DFT results

crystal, case, theory, remark, decadic logarithm of the forward rate coefficient in s⁻¹ at 200 °C, decadic logarithm of the forward rate coefficient in s⁻¹ at 300 °C, decadic logarithm of the forward rate coefficient in s⁻¹ at 400 °C, "log10 of the reverse rate coefficient in s⁻¹ per surface site at 300 °C, for unit coverages of the reacting species"
decomposition of surface-bound Ru(cyclo-C(CH2CH2)CHCHCHCH) to adsorbed Ru and adsorbed cyclo-C(CH2CH2)CHCHCHCH on ruthenium (10-11), -, harmonic transition-state theory on rev-vdW-DF2, this method missed its lab check on barriers; DFT didn't follow the whole path, -1.8, 0.6, 2.3, -1.4
the reaction NH3* → NH2* + H* on Mo(110) precovered with 5.3 Cl per nm², 1.12 nm² cell, harmonic transition-state theory on r²SCAN+rVV10//rev-vdW-DF2, "the same calculation in rev-vdW-DF2 missed its lab check on clean surfaces' barriers; the layer rearranges into a higher form than its reference, and a lower one may exist", 3.3, 4.9, 6.1, -0.7